| Formula | Symmetry | Case | Method | Result |
|---|---|---|---|---|
| Ti6CoCu | I4/mmm, no. 139 | (100) surface plane, d_slab = 4.2 Å | r2SCAN | mean nearest-neighbor separation 2.453 Å; extent of the slab's atomic coordinates along the surface normal 2.276 Å; shortest interatomic distance d_min 2.272 Å |
| ScCuSe2 | - | (110) thin film, slab thickness of about 11 Å, indexed in the ordered cell, Se atoms nearest the surface replaced with S | PBEsol | mean nearest-neighbor separation 2.365 Å; separation of the outermost nuclei along the surface normal 10.09 Å; nearest-neighbor distance between a substituted site and the rest of the film 2.211 Å |
| Sc8Te | P-62m | (10-10) surface, 21.7 Å film | r2SCAN | mean nearest-neighbor separation 3.038 Å; extent of the slab's atomic coordinates along the surface normal 20.04 Å; shortest interatomic distance d_min 2.903 Å |
| In3Al2P4As | Imm2 | (010) surface, 4.1 Å film | PBEsol | mean nearest-neighbor separation 2.402 Å; extent of the slab's atomic coordinates along the surface normal 3.708 Å; shortest interatomic distance d_min 2.294 Å |
| Rb2AgNbS4 | Fddd, no. 70 | (010) surface plane, d_slab = 10.1 Å | HSE06 | mean nearest-neighbor separation 2.562 Å; extent of the slab's atomic coordinates along the surface normal 9.319 Å; shortest interatomic distance d_min 2.267 Å |
| Sc2Pd2Ag | P4/mbm, no. 127 | (100) surface plane, d_slab = 7.3 Å | r2SCAN | mean nearest-neighbor separation 2.714 Å; extent of the slab's atomic coordinates along the surface normal 5.717 Å; shortest interatomic distance d_min 2.627 Å |
| CsTeSe3 | P21/c | (001) surface, 13.1 Å film | HSE06 | mean nearest-neighbor separation 2.643 Å; extent of the slab's atomic coordinates along the surface normal 12.06 Å; shortest interatomic distance d_min 2.349 Å |
| Zr2AuAg | P4/mmm, no. 123 | (110) surface plane, d_slab = 4.3 Å | r2SCAN | mean nearest-neighbor separation 2.805 Å; extent of the slab's atomic coordinates along the surface normal 2.182 Å; shortest interatomic distance d_min 2.777 Å |
| SrAuSbSe3 | P21/m, no. 11 | (010) surface plane, d_slab = 8.0 Å | PBEsol | mean nearest-neighbor separation 2.612 Å; extent of the slab's atomic coordinates along the surface normal 7.285 Å; shortest interatomic distance d_min 2.419 Å |
| MgTaN2 | I41/amd, no. 141 | (101) surface plane, d_slab = 7.7 Å | r2SCAN | mean nearest-neighbor separation 2.055 Å; extent of the slab's atomic coordinates along the surface normal 6.961 Å; shortest interatomic distance d_min 1.894 Å |
| Sr3AsBi | Pmmn, no. 59 | (100) surface plane, d_slab = 7.2 Å | HSE06 | mean nearest-neighbor separation 3.158 Å; extent of the slab's atomic coordinates along the surface normal 6.564 Å; shortest interatomic distance d_min 3.049 Å |
| V3AsN | Cmcm, no. 63 | (110) surface plane, d_slab = 11.7 Å | r2SCAN | mean nearest-neighbor separation 2.036 Å; extent of the slab's atomic coordinates along the surface normal 11.11 Å; shortest interatomic distance d_min 1.850 Å |
| CoCu | R-3m, no. 166 | (11-20) surface plane, d_slab = 7.4 Å | r2SCAN | mean nearest-neighbor separation 2.384 Å; extent of the slab's atomic coordinates along the surface normal 6.157 Å; shortest interatomic distance d_min 2.320 Å |
| CaYPt2 | P4/mmm, no. 123 | (110) surface plane, d_slab = 9.8 Å | r2SCAN | mean nearest-neighbor separation 2.869 Å; extent of the slab's atomic coordinates along the surface normal 7.562 Å; shortest interatomic distance d_min 2.799 Å |
| HfPd4Au4 | I4/mmm | (001) surface, 3.9 Å film | r2SCAN | mean nearest-neighbor separation 2.664 Å; extent of the slab's atomic coordinates along the surface normal 1.966 Å; shortest interatomic distance d_min 2.545 Å |
| Pd5Cu4 | I4/mmm, no. 139 | (110) surface plane, d_slab = 5.7 Å | r2SCAN | mean nearest-neighbor separation 2.604 Å; extent of the slab's atomic coordinates along the surface normal 3.783 Å; shortest interatomic distance d_min 2.565 Å |